Computed values

Task: estimate the r2SCAN meta-GGA result for a slab cut parallel to the (010) plane of Ti₅In (about 12 Å thick, with Zr for the outermost Ti).
Answer: magnetization M 0.06 μB/atom

Task: estimate the DFT (PBEsol) result for RbO₂F₂ (No. 12).
Answer: unit cell dimension a 6.690 Å, cell parameter along the b axis 4.400 Å, unit-cell edge length c 6.941 Å, density 2.527 g cm⁻³, average nearest-neighbor distance 1.811 Å and conventional unit-cell parameter β 90.05 deg

Task: estimate the DFT (PBEsol) result for the neutral V_Si defect in ZrCuSiP (No. 129) (32-atom cell, from the pure elements).
Answer: formation energy 2.12 eV

Q: What does HSE12s give for TiRuIrAl (No. 216)?
A: The computed direct gap E_g,dir is 1.097 eV.

Q: What does DFT (PBEsol) give for the (11-20) surface of Ir2CoZn (R3m) (6.7 Å film)?
A: The DOS near E_F (about ±0.2 eV) is 1.157 states/eV per atom, the spin polarization near E_F is -18.65 % and the highest spin moment of any atom is 1.775 Bohr magnetons.

Task: estimate the r2SCAN meta-GGA result for La₂Ni₃GaGe₄ (No. 115).
Answer: DOS near E_F (about ±0.4 eV) 0.413 states/eV per atom

Task: estimate the r2SCAN+SOC result for the RhNi(100) surface (No. 141) (3.6 Å film) (remark: doubtful).
Answer: E_vac − E_F 4.82 eV

Task: estimate the MGGAC result for the Ru_Fe defect in Ti₂FeIr (No. 225) (1 in 8).
Answer: DOS near E_F (about ±0.4 eV) 0.485 states/eV per atom, spin polarization near E_F 45.90 %, total spin magnetic moment of the cell 6.786 Bohr magnetons and highest spin moment of any atom 2.041 Bohr magnetons

Q: What does HSE06 hybrid DFT give for In₃GaP₃As (No. 156)?
A: The computed largest energy gap near the Fermi level is 0.870 eV and the computed energy separation between the highest filled and lowest empty states is 0.870 eV.

Task: estimate the PET-MAD-S 1.6 (machine-learned potential) result for the (10-11) surface of Ti3Al (P63/mmc) (6.7 Å film).
Answer: surface formation energy 2.38 J/m²

Q: What does CAM-B3LYP give for BaHfAsPO₈ (No. 8) (remark: doubtful: it includes the strain energy of another functional's geometry)?
A: The excess enthalpy over a mechanical mixture of C2/m BaHfP₂O₈ and C2/m BaHfAs₂O₈ is 5.116 meV per atom.

Task: estimate the DFT (PBEsol) result for YCuP (No. 187).
Answer: C13 59.41 GPa, C33 178.5 GPa, C44 83.63 GPa, Hill-averaged Poisson ratio 0.221, polycrystalline longitudinal sound velocity 6.230 km/s and transverse acoustic velocity v_T in polycrystalline form 3.729 km/s

Task: estimate the LAK result for La₄PdPSe₂ (No. 10).
Answer: DOS near E_F (about ±0.4 eV) 0.660 states/eV per atom

Task: estimate the BEEF-vdW result for the Ag₄Al₇(001) surface (No. 12) (19.7 Å film) (remark: doubtful: it includes the strain energy of another functional's geometry).
Answer: surface formation energy 0.97 J/m²

Q: What does PBEsol+DMFT give for the Mg_Al defect in CsCl-type RuAl (1 in 16)?
A: The highest long-lived on-site d-electron moment in the paramagnetic (PM) phase is 0.150 Bohr magnetons and the largest instantaneous d-electron local moment is 1.419 Bohr magnetons.

Q: What does HSE06 hybrid DFT give for the Li_V defect in kagome-staircase Ni₃V₂O₈ (1 in 4) (remark: doubtful: it includes the strain energy of another functional's geometry)?
A: The energy of substitution is 9.60 eV.

Q: What does MS-PBEl give for a neutral Hg-on-S antisite (site 1 of 5) in CdHg3ZnS5 (Cm) (30-atom cell) (remark: doubtful)?
A: The total spin magnetic moment of the cell is 0.371 Bohr magnetons and the highest spin moment of any atom is 0.044 Bohr magnetons.

Task: estimate the HSE06 hybrid DFT result for Ba2SrAg6 (P6/mmm).
Answer: E_form -0.27 eV per atom

Q: What does r2SCAN+SOC give for SrPt₂In₃ (No. 63) (remark: doubtful: it includes the strain energy of another functional's geometry)?
A: The E_form is -0.64 eV per atom.

Task: estimate the HSE06 hybrid DFT result for the Ni_Rh defect in Hf₂RhAl₃ (No. 166) (1 in 4).
Answer: energy of substitution 1.29 eV

Q: What does r2SCAN meta-GGA give for the Cl_O defect (next to 2 Bi and 1 In) in InBiO₄ (No. 65) (1 in 16)?
A: The energy of substitution is 1.16 eV.

Task: estimate the N12 result for the C_N defect (next to 4 Al) in WMoAl₂N₄ (No. 156) (1 in 16) (remark: doubtful: it includes the strain energy of another functional's geometry).
Answer: energy of substitution 4.30 eV

Q: What does LDA+U give for La substituting for Pu in PuCl3 (P63/m) (1 in 6)?
A: The total spin magnetic moment of the cell is 25 Bohr magnetons and the highest spin moment of any atom is 5.107 Bohr magnetons.

Task: estimate the r2SCAN meta-GGA result for a (110) film of Co2PtAl3 (about 8 Å thick (on the ordered crystal's own axes), with Ru for the outermost Al).
Answer: computed VBM–CBM gap 0.00 eV